Computed values

According to MACE-MPA-0 (machine-learned potential), rhombohedral ordered Al1.5Ga0.5Se3 [R3] has a lowest optical phonon at the zone centre (negative if imaginary) of 64.12 cm⁻¹.
According to BLYP, a two-dimensional structure of InCl3 (on the lattice of InBr3) has a lowest optical phonon at the zone centre (negative if imaginary) of 55.08 cm⁻¹.
At the PET-OMAD-S (machine-learned potential) level, trigonal WMo2N3 [P-3m1] shows a lowest optical phonon at the zone centre (negative if imaginary) of 80.90 cm⁻¹.
At the PET-OMAD-S (machine-learned potential) level, BiSb [R3m] shows a lowest optical phonon at the zone centre (negative if imaginary) of 81.41 cm⁻¹.
According to PET-OMat-S (machine-learned potential), monoclinic Pd2AuAg [C2/m] has a lowest optical phonon at the zone centre (negative if imaginary) of 79.31 cm⁻¹.
At the DFT (LDA) level, B20 CoGe [P213] (at 5 GPa) shows a lowest optical phonon at the zone centre (negative if imaginary) of 148.3 cm⁻¹.
At the PBE+D3 level, trigonal ordered Hg0.5Zn0.5Se [P3m1] shows a lowest optical phonon at the zone centre (negative if imaginary) of 20.78 cm⁻¹.
At the PET-OMat-S (machine-learned potential) level, hexagonal close-packed Al (+0.5% biaxial strain in the (0001) plane) shows a lowest optical phonon at the zone centre (negative if imaginary) of 121.9 cm⁻¹.
At the DFT-PBE level, cubic ordered Mg0.75Cd0.25F2 [Pm-3m] shows a lowest optical phonon at the zone centre (negative if imaginary) of -169.2 cm⁻¹, a mean electronic relative permittivity of 2.313, a long-wavelength refractive index (mean over directions) of 1.521 and a birefringence (extraordinary less ordinary index) of 0.000.
At the DFT-PBE level, orthorhombic Ga3PAs2 [Imm2] (-1.5% uniaxial strain along [001]) shows a lowest optical phonon at the zone centre (negative if imaginary) of 77.08 cm⁻¹.
According to rVV10, hexagonal ordered Mo0.5W0.5Te2 [P-6m2] has a lowest optical phonon at the zone centre (negative if imaginary) of 21.97 cm⁻¹.
According to DFT-PBE, cubic SnC7 [P-43m] (on the lattice of GeC7) has a lowest optical phonon at the zone centre (negative if imaginary) of 308.1 cm⁻¹, a mean electronic relative permittivity of 7.447, a long-wavelength refractive index (mean over directions) of 2.729 and a birefringence (extraordinary less ordinary index) of 0.000.
At the DFT-PBEsol level, rhombohedral Sc2InGaO6 [R3] (+1.5% uniaxial strain along [1-100]) shows a lowest optical phonon at the zone centre (negative if imaginary) of 147.3 cm⁻¹, a mean electronic relative permittivity of 4.787 and a long-wavelength refractive index (mean over directions) of 2.188.
According to DFT-PBEsol, CsSnI2Br perovskite [P4/mmm] (+0.75% uniaxial strain along [100]) has a lowest optical phonon at the zone centre (negative if imaginary) of -67.70 cm⁻¹.
At the MACE-MPA-0 (machine-learned potential) level, rhombohedral AgSbS2 [R-3m] shows a lowest optical phonon at the zone centre (negative if imaginary) of 38.39 cm⁻¹.
At the SevenNet-l3i5 (machine-learned potential) level, monoclinic CoAgCu4 [Pm] shows a lowest optical phonon at the zone centre (negative if imaginary) of 53.26 cm⁻¹.
According to GFN1-xTB (tight binding), rhombohedral In3Ga2P4As [R3m] has a lowest optical phonon at the zone centre (negative if imaginary) of 35.79 cm⁻¹.
At the PBE+D3(BJ) level, trigonal ordered CdCl1.5Br0.5 [P3m1] shows a lowest optical phonon at the zone centre (negative if imaginary) of 20.61 cm⁻¹ and a mean electronic relative permittivity of 3.671.
According to PET-OMat-S (machine-learned potential), trigonal Sr3SiSe [P3m1] has a lowest optical phonon at the zone centre (negative if imaginary) of 40.98 cm⁻¹.
According to DFT-r2SCAN, rhombohedral ordered Mg0.5Cd0.5S [R3m] (+2% biaxial strain in the (0001) plane) has a lowest optical phonon at the zone centre (negative if imaginary) of 64.99 cm⁻¹.
According to PBE+D3(BJ), trigonal ZnAl2SnO6 [P-3m1] (+2% biaxial strain in the (0001) plane) has a lowest optical phonon at the zone centre (negative if imaginary) of 56.56 cm⁻¹.
According to PET-OMat-S (machine-learned potential), Zr5TaC4 [P3m1] has a lowest optical phonon at the zone centre (negative if imaginary) of -38.54 cm⁻¹.
At the PET-MAD-S 1.6 (machine-learned potential) level, Sn4Ge9Si3 [P3m1] shows a lowest optical phonon at the zone centre (negative if imaginary) of 24.25 cm⁻¹.
According to PET-MAD-S 1.6 (machine-learned potential), rhombohedral ZrTi2Hf2N5 [R3m] has a lowest optical phonon at the zone centre (negative if imaginary) of 90.00 cm⁻¹.